KNa2Sb [Fm-3m], at 1.5 GPa by LDA → volume 25.2 Å³ per atom